Calculated properties

Q: What does r2SCAN+rVV10 give for an unsupported 6-cation-layer (001) slab cleaved from ferroelectric o-Hf0.5Zr0.5O2 (Pca21) (polar axis c, Hf and Zr in alternate planes, 1×2 cell, with 2 × (OH⁻ added on the positive face and H⁺ added on the negative face), doped with 1 Y for Hf and 1 interstitial H per 53 Å² cell, dopants in the outermost cation layer at the polarization's positive face) (remark: not checked against measurements; includes a lasting rearrangement of the host)?
A: The average effective coordination number (ECN) of yttrium atoms is 4.8, the mean distance from Y to its bonded neighbours is 2.239 Å, the average Bader charge on the yttrium atoms is 2.25 e, the shortest interatomic distance between Y and H is 4.73 Å and the avg. bond-vector change (far from dopants) is 0.01 Å.